First-principles data

formula, space group, system, functional, result
α-Al2O3, R-3c, "Pb on Al's site, charge 0, spin 1/2, about C3 symmetry", PBEsol on HSE06 geometries, spin population summed over all Al atoms 0.01 electrons; spin population summed over all O atoms 0.69 electrons; spin population summed over all Pb atoms 0.30 electrons
wurtzite AlN, P63mc, "Li on Al's site next to O on N's site, charge +1, spin 1, about Cs symmetry", PBEsol on HSE06 geometries, spin population summed over all Al atoms 0.04 electrons; spin population summed over all Li atoms 0.07 electrons; spin population summed over all N atoms 1.89 electrons; spin population summed over all O atoms 0.00 electrons